Calculated properties

At the LDA level, neutral H_i in monoclinic GeSn [Cm] (36-atom cell, Ge-rich growth conditions) shows a defect formation energy of 1.00 eV.
According to r2SCAN, neutral H_i in triclinic AlGaHgS3Se [P1] (relative to the pure elements, supercell of 35 atoms) has a defect formation energy of 1.54 eV.